Computed values

Compound; Case; Functional; Remark; Smallest bond length d(Hf–O) [angstrom]; Longest Hf–O bond length [angstrom]; Hf–N bond length to the adsorbate [angstrom]
hydroxylated monoclinic HfO2(-111), with 2.3 terminal OH, 2.3 bridging OH and 2.3 H2O per nm²; "surface Hf atom (bonded to 6 O, and to N of the adsorbate; 1.9 Å below the adsorbate-free surface's top heavy atom) beside the adsorbed product of the step O-H* + Zr(NMe2)4 → O-Zr(NMe2)3* + HNMe2, coverage 0.76 per nm²"; r²SCAN+rVV10; the product may have lower forms; 2.03; 2.31; 2.44